[r2SCAN+U+rVV10] rhombohedral MnNa2GeBr6 (space group R3): Mn 3d orbital occupancy per atom = 5.2, mean energy of the filled manganese 3d states measured from the valence band edge = -3.57 eV, Ge 4s orbital occupancy per atom = 2.0, mean energy of the filled germanium 4s states measured from the valence band edge = -6.16 eV, Ge 4p orbital occupancy per atom = 1.6, Br 4p orbital occupancy per atom = 5.5
[r²SCAN] monoclinic ReRb3Cs2O6 (space group C2/m): Cs 5p orbital occupancy per atom = 5.9, mean energy of the filled cesium 5p states measured from the valence band edge = -7.92 eV, Rb 4p orbital occupancy per atom = 6.0, mean energy of the filled rubidium 4p states measured from the valence band edge = -10.10 eV, Re 5d orbital occupancy per atom = 3.9, mean energy of the filled rhenium 5d states measured from the valence band edge = -4.13 eV
[r²SCAN] Sc2Mg2PtAuZn2 (space group P-4m2): Zn 3d orbital occupancy per atom = 10, barycentre of the filled part of the Zn 3d band referenced to the Fermi energy = -7.52 eV
[r²SCAN] monoclinic Bi2In8Ag (space group C2/m): Bi 6s orbital occupancy per atom = 1.7, barycentre of the filled part of the Bi 6s band referenced to the Fermi energy = -10.67 eV, Bi 6p orbital occupancy per atom = 3.1, barycentre of the filled part of the Bi 6p band referenced to the Fermi energy = -2.72 eV
[r²SCAN] SrCu2Se2 (space group I4/mmm): Cu 3d orbital occupancy per atom = 9.8, mean energy of the filled copper 3d states measured from the valence band edge = -2.07 eV, Se 4p orbital occupancy per atom = 5.2, mean energy of the filled selenium 4p states measured from the valence band edge = -3.67 eV
[r²SCAN] monoclinic Zn3Mn4Sc2C3 (space group C2/c): Sc 3d orbital occupancy per atom = 2.0, barycentre of the filled part of the Sc 3d band referenced to the Fermi energy = -2.58 eV, Mn 3d orbital occupancy per atom = 5.8, barycentre of the filled part of the Mn 3d band referenced to the Fermi energy = -2.79 eV, Zn 3d orbital occupancy per atom = 9.9, barycentre of the filled part of the Zn 3d band referenced to the Fermi energy = -7.35 eV
[r2SCAN+rVV10] monoclinic Sn2Au2Sb (space group Cc): Au 5d orbital occupancy per atom = 9.6, barycentre of the filled part of the Au 5d band referenced to the Fermi energy = -5.36 eV, Sn 5s orbital occupancy per atom = 1.7, barycentre of the filled part of the Sn 5s band referenced to the Fermi energy = -7.12 eV, Sn 5p orbital occupancy per atom = 2.6, barycentre of the filled part of the Sn 5p band referenced to the Fermi energy = -3.24 eV
[r²SCAN] orthorhombic SnPd2Y2 (space group Immm): Y 4d orbital occupancy per atom = 1.9, barycentre of the filled part of the Y 4d band referenced to the Fermi energy = -2.53 eV, Pd 4d orbital occupancy per atom = 9.3, barycentre of the filled part of the Pd 4d band referenced to the Fermi energy = -3.56 eV, Sn 5s orbital occupancy per atom = 1.3, barycentre of the filled part of the Sn 5s band referenced to the Fermi energy = -8.00 eV
[r²SCAN] orthorhombic CoHoSi (space group Pnma): Ho 5d orbital occupancy per atom = 2.4, barycentre of the filled part of the Ho 5d band referenced to the Fermi energy = -2.62 eV, Co 3d orbital occupancy per atom = 7.9, barycentre of the filled part of the Co 3d band referenced to the Fermi energy = -1.90 eV, Si 3p orbital occupancy per atom = 3.0, barycentre of the filled part of the Si 3p band referenced to the Fermi energy = -3.04 eV
[r2SCAN+rVV10] orthorhombic La6SbP4 (space group Cmcm): La 5d orbital occupancy per atom = 2.0, La 4f orbital occupancy per atom = 0.1, barycentre of the filled part of the La 4f band referenced to the Fermi energy = -2.10 eV, Sb 5s orbital occupancy per atom = 1.5, barycentre of the filled part of the Sb 5s band referenced to the Fermi energy = -9.18 eV, Sb 5p orbital occupancy per atom = 3.8
[r²SCAN] Pd6Pt5In (space group Cmmm): Pd 4d orbital occupancy per atom = 9.3, barycentre of the filled part of the Pd 4d band referenced to the Fermi energy = -2.71 eV, Pt 5d orbital occupancy per atom = 9.0, barycentre of the filled part of the Pt 5d band referenced to the Fermi energy = -2.96 eV, In 5s orbital occupancy per atom = 1.1, barycentre of the filled part of the In 5s band referenced to the Fermi energy = -6.73 eV
[r²SCAN] tetragonal PtTa2Ti2 (space group I4/mmm): Ti 3d orbital occupancy per atom = 2.8, barycentre of the filled part of the Ti 3d band referenced to the Fermi energy = -1.71 eV, Ta 5d orbital occupancy per atom = 4.1, barycentre of the filled part of the Ta 5d band referenced to the Fermi energy = -1.70 eV, Pt 5d orbital occupancy per atom = 8.9, barycentre of the filled part of the Pt 5d band referenced to the Fermi energy = -4.04 eV
[r2SCAN+U] rhombohedral SrFe3C4O12 (space group R3): Fe 3d orbital occupancy per atom = 6.2, mean energy of the filled iron 3d states measured from the valence band edge = -3.29 eV, C 2p orbital occupancy per atom = 1.4, mean energy of the filled carbon 2p states measured from the valence band edge = -7.68 eV, O 2p orbital occupancy per atom = 4.9, mean energy of the filled oxygen 2p states measured from the valence band edge = -4.84 eV
[r2SCAN+rVV10] orthorhombic In5P3S3 (space group Pmm2): In 5s orbital occupancy per atom = 1.0, mean energy of the filled indium 5s states measured from the valence band edge = -6.19 eV, In 5p orbital occupancy per atom = 1.6, P 3p orbital occupancy per atom = 3.9, mean energy of the filled phosphorus 3p states measured from the valence band edge = -2.66 eV, S 3p orbital occupancy per atom = 4.6
[r²SCAN] hexagonal PbPdCe (space group P-62m): Ce 5d orbital occupancy per atom = 2.0, barycentre of the filled part of the Ce 5d band referenced to the Fermi energy = -2.35 eV, Ce 4f orbital occupancy per atom = 1.2, barycentre of the filled part of the Ce 4f band referenced to the Fermi energy = -0.40 eV, Pd 4d orbital occupancy per atom = 9.2, barycentre of the filled part of the Pd 4d band referenced to the Fermi energy = -3.43 eV
[r2SCAN+U] rhombohedral BaMn2P2O8 (space group R-3): O 2p orbital occupancy per atom = 5.1, mean energy of the filled oxygen 2p states measured from the valence band edge = -3.62 eV